DFT results

With PET-OMAD-S (machine-learned potential), we obtain for hexagonal close-packed Re a lowest optical phonon at the zone centre (negative if imaginary) of 114.5 cm⁻¹. With PBE+U, we obtain for Bi5FeTi3O15 (space group Cm) a net magnetic moment of 0.21 μB/atom.